Within DFT-PBE, K$_{5}$NI$_{2}$ (P4/mmm, no. 123) (remark: doubtful) is found to have a mean density of states in a window of roughly ±0.2 eV centred on E$_{F}$ of 0.148 states/eV per atom. A 2D form of GaS (+2.4% biaxial strain in its plane) was studied in PET-OMat-S (machine-learned potential), where its lowest Γ-point phonon frequency excluding acoustic modes (imaginary reported as negative) equals 63.93 cm⁻¹.